Computed values

amorphous In-Ga-Zn-O (In:Ga:Zn = 5:1:6), O atom (bonded to 2 In and 2 Zn; 3.24 Å from the defect) at an O vacancy holding one H (charge +1; as H on metal; the missing O was bonded to 2 In and 2 Zn; nearest metals Zn at 1.9 Å, In at 2.0 Å, In at 2.2 Å, Zn at 2.4 Å and Zn at 3.0 Å) by r²SCAN (remark: not checked against measurements; a learned potential made the glass; without the cell's charged background, about 0.2 eV higher per unit of positive charge; with the core hole its sign may differ) -> initial-state O 1s binding energy relative to the average for oxygen in the defect-free film -0.28 eV, O 1s binding energy shift in the initial-state approximation, relative to the same atom without the defect -0.02 eV